Calculated properties

compound  system  method  remark  log10 of the ratio of the uptake rate on Cu(111) to that on SiOCH at 250 °C  log10 of the ratio of the uptake rate on Cu(111) to that on SiOCH at 350 °C
bare Cu(111) vs. methylated amorphous SiO₂ standing in for SiOCH, σ(Si-CH₃) = 2.8 nm⁻², σ(OH) = 1.4 nm⁻²  initial uptake of bis(ethylcyclopentadienyl)ruthenium after the inhibitor pivalic acid (100 Pa; a layer with a one-molecule gap in each cell wherever it stays), precursor at 10 Pa  transition-state theory on r2SCAN+rVV10 (no better than guessing on published processes)  this method missed its lab check on sticking probabilities; first steps on ideal surfaces, not a film's selectivity; one patch of a glass that a learned potential made; the slab may have a lower form; this approach missed its lab check on selectivity; uptake on Cu(111) is rough; uptake on SiOCH may be too high  10.7  8.3